Computed values

At the HSE06 level, an Al–F defect pair (Al_{Zr}–F_{i}) in monoclinic zirconium oxide (P2_1/c, no. 14) (charge -1, spin 1/2, about C1 symmetry, nucleus: Zr with 7 O at 2.09 to 2.29 Å and 1 F at 2.15 Å, 2.21 Å from the atom with the most spin) (remark: this charge is never the stable one; the isotropic part lacks core polarization) shows an axial ⁹¹Zr hyperfine coupling b (A∥ = a + 2b) of 0.78 MHz.